First-principles data

Sc2InN3 in #164, (0001) in-plane biaxial strain of -3.6% by HSE06 => calculated direct band gap 3.011 eV
Ta2NiIrPt2Zn2 in #21 by r2SCAN => cell volume per atom 15 Å³ per atom